| Crystal | Symmetry | System | Method | Remark | Result |
|---|---|---|---|---|---|
| B6 Ta1 W2 | R-3m | ε = -1.5% along [11-20], all other strain components zero | DFT-r2SCAN | - | density of states within about 0.2 eV of the Fermi energy 0.282 states/eV per atom; ΔE vs. the undeformed cell 3.860 meV per atom; stress along the uniaxial loading direction (positive for tension) -9.725 GPa |
| orthorhombic SrCuO2 | - | sheared by +3.6% between the [010] and [001] axes | DFT-PBEsol | - | density of states within about 0.2 eV of the Fermi energy 0.169 states/eV per atom; ΔE vs. the undeformed cell 4.196 meV per atom; shear component of the stress tensor 2.660 GPa |
| Mo2 Pt1 Ti3 | P4/mmm | P = 4 GPa | DFT-HSE06 | - | density of states within about 0.2 eV of the Fermi energy 0.801 states/eV per atom |
| As1 Nb1 Si1 | P4/nmm | -2% (110) biaxial strain | DFT (LDA) | - | density of states within about 0.2 eV of the Fermi energy 0.200 states/eV per atom |
| Cu1 La2 | I4/mcm | - | DFT-r2SCAN | - | density of states within about 0.2 eV of the Fermi energy 1.158 states/eV per atom; Drude plasma energy ħω_p averaged over directions 3.221 eV; basal-plane Drude plasma energy ħω_p 3.071 eV; c-axis Drude plasma frequency 3.501 eV; ρ_0λ averaged over transport directions 15.04 10⁻¹⁶ Ω m²; in-plane ρλ product 16.04 10⁻¹⁶ Ω m² |
| Al6 Cu2 La1 Y1 | Amm2 | in the LaYCu2In6 lattice | BLYP | - | density of states within about 0.2 eV of the Fermi energy 0.316 states/eV per atom |
| Hg4 S1 Se2 Te1 | C2/m | - | r2SCAN+SOC | - | density of states within about 0.2 eV of the Fermi energy 0.388 states/eV per atom |
| Hf1 N3 Ti1 Zr1 | P3m1 | - | DFT-HSE06 | - | density of states within about 0.2 eV of the Fermi energy 0.295 states/eV per atom |
| delta′-niobium mononitride | P63/mmc | -0.5% (11-20) biaxial strain | DFT-r2SCAN | - | density of states within about 0.2 eV of the Fermi energy 0.183 states/eV per atom; Fermi velocity averaged over the Fermi surface 4.589 10⁵ m/s; ΔE vs. the undeformed cell 1.149 meV per atom; average in-plane stress (tensile positive) -3.509 GPa |
| CaAu2Si | R-3m | - | r2SCAN+SOC | - | density of states within about 0.2 eV of the Fermi energy 0.355 states/eV per atom; Fermi velocity averaged over the Fermi surface 8.450 10⁵ m/s |
| PdNiTe4 | P2/m | - | rSCAN | - | density of states within about 0.2 eV of the Fermi energy 0.462 states/eV per atom |
| Sr2Pd | I4/mcm | - | OFR2 | - | density of states within about 0.2 eV of the Fermi energy 0.486 states/eV per atom |
| Ca1 La1 Zn4 | F-43m | - | N12 | - | density of states within about 0.2 eV of the Fermi energy 0.548 states/eV per atom |
| Ti3TaRu4 | P4/mmm | - | AM05 | - | density of states within about 0.2 eV of the Fermi energy 0.466 states/eV per atom |
| Cu2 Li1 Si1 | Fm-3m | - | HSE12s+SOC | - | density of states within about 0.2 eV of the Fermi energy 0.189 states/eV per atom; Fermi velocity averaged over the Fermi surface 12.84 10⁵ m/s |
| HfZr3CN2 | Imm2 | on the lattice of HfNb3CN2 | r2SCAN+SOC | - | density of states within about 0.2 eV of the Fermi energy 0.593 states/eV per atom |
| Ba1 Pd1 Zn2 | R-3m | - | HISS+SOC | - | density of states within about 0.2 eV of the Fermi energy 0.506 states/eV per atom; Fermi velocity averaged over the Fermi surface 5.945 10⁵ m/s |
| Al1 Cu2 Rh1 | P4/mmm | - | rev-vdW-DF2 | - | density of states within about 0.2 eV of the Fermi energy 0.240 states/eV per atom; Fermi velocity averaged over the Fermi surface 6.402 10⁵ m/s |
| LaMg | Imma | on the lattice of LaIn | optB88-vdW | - | density of states within about 0.2 eV of the Fermi energy 1.013 states/eV per atom; Fermi velocity averaged over the Fermi surface 3.040 10⁵ m/s |
| C1 Ca2 Ge2 Os2 | C2/m | in the Ca2Fe2Ge2C lattice | HSE12s | - | density of states within about 0.2 eV of the Fermi energy 0.266 states/eV per atom |
| Au2 Ba1 | P6/mmm | - | PBEsol+SOC | doubtful | density of states within about 0.2 eV of the Fermi energy 0.407 states/eV per atom; Fermi velocity averaged over the Fermi surface 5.471 10⁵ m/s |
| Hf1 N4 Ti1 Zr2 | P-6m2 | - | r2SCAN+SOC | - | density of states within about 0.2 eV of the Fermi energy 0.289 states/eV per atom |
| C40 vanadium disilicide | P6222 | sheared by +0.75% between the [11-20] and [1-100] axes | LDA (VWN) | - | density of states within about 0.2 eV of the Fermi energy 0.583 states/eV per atom |
| Hf1 P2 V3 | I4mm | +1.5% biaxial strain parallel to (110), zero out-of-plane strain | DFT-r2SCAN | - | density of states within about 0.2 eV of the Fermi energy 0.744 states/eV per atom; ΔE vs. the undeformed cell 9.560 meV per atom; average in-plane stress (tensile positive) 7.000 GPa |
| As1 Ga4 N3 | P3m1 | +1.5% uniaxial deformation along [1-100] | DFT-PBEsol | - | density of states within about 0.2 eV of the Fermi energy 0.129 states/eV per atom; ΔE vs. the undeformed cell 1.297 meV per atom; stress along the uniaxial loading direction (positive for tension) 2.219 GPa |
| In6 Ir1 | P4/mmm | +3% (110) biaxial strain | DFT-PBEsol | - | density of states within about 0.2 eV of the Fermi energy 0.469 states/eV per atom; average in-plane stress (tensile positive) 1.957 GPa |
| Ag5 Sr1 Zn1 | I-4m2 | - | AM05 | - | density of states within about 0.2 eV of the Fermi energy 0.408 states/eV per atom |
| C4 Ti1 W3 | Cmmm | - | LDA (VWN) | - | density of states within about 0.2 eV of the Fermi energy 0.428 states/eV per atom |
| HfTaNbAu | F-43m | - | DFT-PBEsol | - | density of states within about 0.2 eV of the Fermi energy 0.855 states/eV per atom; Fermi velocity averaged over the Fermi surface 3.337 10⁵ m/s; Hill shear modulus 62.26 GPa; Young's modulus E in the Hill approximation 167.7 GPa; elastic constant C11 232.9 GPa; elastic constant C12 156.4 GPa |
| C4 Nb2 Ta1 W1 | Pmm2 | in the TaWMo2C4 lattice | rev-vdW-DF2 | - | density of states within about 0.2 eV of the Fermi energy 0.606 states/eV per atom |
| Al2 Ge1 Zr1 | I4/mmm | - | DFT-HSE06 | - | density of states within about 0.2 eV of the Fermi energy 0.306 states/eV per atom; Fermi velocity averaged over the Fermi surface 6.622 10⁵ m/s |
| F6 Tl2 V1 | Fm-3m | ε = +1.6% along [111], all other strain components zero | SCAN+rVV10 | doubtful: the average over energy may be far from the value at the Fermi level itself, and can even change the other way | density of states within about 0.2 eV of the Fermi energy 0.875 states/eV per atom |